Simulation summary

SevenNet-0 (machine-learned potential) gives Hf2TiGeO8 (P2/m, monoclinic) a V/N of 11.5 Å^3/atom.
DFT-PBEsol predicts that ZrTi3Si4 (Pmmm, orthorhombic) (uniaxial strain ∥ [100]: +2%, transverse dimensions constant) has a density of states N(E) averaged over approximately EF ± 0.2 eV of 0.580 states/eV per atom, an E(ε) − E(0) of 3.457 meV/atom and a stress along the uniaxial loading direction (positive for tension) of 3.921 GPa.
DFT-HSE06 predicts that a sheet of WMoTe4 (-0.8% biaxial strain in its plane) has a conduction band minimum below the vacuum level of 3.46 eV.
Stillinger-Weber (force field) predicts that Hg2ZnS2Se (P3m1, trigonal) (uniaxial strain ∥ [1-100]: -3%, transverse dimensions constant) (remark: without LO-TO splitting) has a highest-frequency Γ mode without LO–TO splitting of 435 cm⁻¹.
DFT-PBE predicts that Zn2As3I (C2/c, monoclinic) (at the lattice parameters of Hg2As3I) has a reciprocal of the direction-averaged inverse hole effective mass of 0.535 m0.
DFT-PBEsol predicts that SnHg3Hf4O12 (Im-3, cubic) has a computed minimum direct band gap of 2.657 eV.
DFT-PBEsol predicts that Ni7Al2Ge2 (P-6m2, hexagonal) has an E_form of -0.41 eV/atom.
DFT-PBE gives Sc2Al3BN6 (Cm, monoclinic) an average distance from the Sc site to its 4 nearest neighbors of 2.064 Å.